Calculated properties

When the reaction O-[C3H9Si]* + ZnEt2 → O-ZnEt* + [C3H9Si]Et (ZnEt2 = diethylzinc) at a full inhibitor layer of (dimethylamino)trimethylsilane (bound by SiMe3(NMe2) + H* → SiC3H9* + C2H7N; 2.8 per nm²), less one molecule per cell, on amorphous SiO2 with 4.1 OH per 100 Å² of surface (1.45 nm² surface unit cell, gas-phase pressure of 10 Pa) is calculated with transition-state theory on r2SCAN+rVV10 (remark: not checked against measurements; one patch of a glass that a learned potential made; the slab has a lower form; with estimated vibrations), the log10 of the prefactor of the reaction from the adsorbed state in s⁻¹ (250 °C) is 12.2 and the log10 of the rate constant of the reaction from the adsorbed state in s⁻¹ (250 °C) is -8.6.